Task: estimate the MACE-MPA-0 (machine-learned potential) result for ZrTiCrN3 (space group No. 156) (remark: not the ground state).
Answer: min. optical phonon freq. at Γ (imag. as negative) 100.1 1/cm

Task: estimate the PBE+D3 result for ordered InP0.8As0.2 (space group No. 82).
Answer: min. optical phonon freq. at Γ (imag. as negative) 65.94 1/cm

Q: What does DFT-PBEsol give for cubic zinc sulphide (-0.75% biaxial strain in the (110) plane)?
A: The min. optical phonon freq. at Γ (imag. as negative) is 283.9 1/cm, the average electronic part of the relative permittivity is 6.061 and the orientationally averaged refractive index in the long-wavelength limit is 2.462.
As measured, unstrained ZnS (F-43m) has a refractive index of 2.26 (infrared ATR material). As measured, unstrained ZnS (cubic, F-43m) has an electronic permittivity of 5.1 (298 K).

Q: What does rigid-ion Morse (force field) give for zirconium germanate (space group No. 12) (remark: doubtful: it relaxed to a cell whose proportions differ from the given one's by over 8%)?
A: The min. optical phonon freq. at Γ (imag. as negative) is -98.74 1/cm.

Task: estimate the DFT-PBEsol result for lanthanum tantalate (space group No. 115).
Answer: min. optical phonon freq. at Γ (imag. as negative) -205.4 1/cm

Task: estimate the PET-OMat-S (machine-learned potential) result for LaAlSi (space group No. 109) (-1% biaxial strain in the (001) plane).
Answer: min. optical phonon freq. at Γ (imag. as negative) 106.4 1/cm

Q: What does DFT-PBEsol give for Si3GeSn2 (space group No. 119) (at 1 GPa)?
A: The min. optical phonon freq. at Γ (imag. as negative) is 60.73 1/cm.

Q: What does rigid-ion Morse (force field) give for SrAl2ZrO6 (space group No. 44)?
A: The min. optical phonon freq. at Γ (imag. as negative) is -177.5 1/cm.

Q: What does DFT-r2SCAN give for rock-salt lithium hydride (+3% uniaxial strain along [110])?
A: The min. optical phonon freq. at Γ (imag. as negative) is 536.7 1/cm.

Task: estimate the PET-MAD-S 1.6 (machine-learned potential) result for IrSeTe (space group Pmn21).
Answer: min. optical phonon freq. at Γ (imag. as negative) 85.52 1/cm

Q: What does PET-OMat-S (machine-learned potential) give for ordered SrZr0.5Ti0.5O3 (space group No. 123)?
A: The min. optical phonon freq. at Γ (imag. as negative) is -270.2 1/cm.

Task: estimate the PBEsol+D3 result for In2GaSb3 (space group No. 44).
Answer: min. optical phonon freq. at Γ (imag. as negative) 37.89 1/cm

Q: What does DFT-PBEsol give for rock-salt hafnium monocarbide (+1.5% uniaxial strain along [001], other dimensions held)?
A: The min. optical phonon freq. at Γ (imag. as negative) is 411.6 1/cm.

Task: estimate the DFT-r2SCAN result for ordered TiSi0.5Ge0.5 (space group No. 187).
Answer: min. optical phonon freq. at Γ (imag. as negative) 184.3 1/cm

Task: estimate the MACE-MPA-0 (machine-learned potential) result for Ir2N (space group No. 225).
Answer: min. optical phonon freq. at Γ (imag. as negative) -431.3 1/cm

Q: What does DFT-PBE give for YLuAl2O6 (space group I-42m) (at 15 GPa)?
A: The min. optical phonon freq. at Γ (imag. as negative) is -183.3 1/cm.

Task: estimate the PET-OMAD-S+D3(BJ) (machine-learned potential) result for Ir2ZnB2 (space group I4/mmm) (-3.6% biaxial strain in the (001) plane).
Answer: min. optical phonon freq. at Γ (imag. as negative) 127.4 1/cm

Q: What does PW91 give for GaBP2 (space group No. 156)?
A: The min. optical phonon freq. at Γ (imag. as negative) is 116.9 1/cm.

Task: estimate the MACE-MPA-0 (machine-learned potential) result for HfZr2Se6 (space group No. 139).
Answer: min. optical phonon freq. at Γ (imag. as negative) 30.93 1/cm

Task: estimate the GFN1-xTB (tight binding) result for In2PAs (space group P-4m2) (at 0.5 GPa).
Answer: min. optical phonon freq. at Γ (imag. as negative) 29.39 1/cm

Task: estimate the PET-OMat-S (machine-learned potential) result for Ca4Ga2Mn2O11 (space group No. 123) (remark: not the ground state).
Answer: min. optical phonon freq. at Γ (imag. as negative) -214.2 1/cm

Q: What does DFT-r2SCAN give for OsSb2 (space group Pnnm) (+2% uniaxial strain along [100], other dimensions held)?
A: The min. optical phonon freq. at Γ (imag. as negative) is 96.93 1/cm.

Task: estimate the PET-OMat-S (machine-learned potential) result for TiGeC2 (space group No. 186).
Answer: min. optical phonon freq. at Γ (imag. as negative) 80.24 1/cm

Q: What does Stillinger-Weber (force field) give for ordered CdS0.4Se0.2Te0.4 (space group No. 119)?
A: The min. optical phonon freq. at Γ (imag. as negative) is 50.23 1/cm.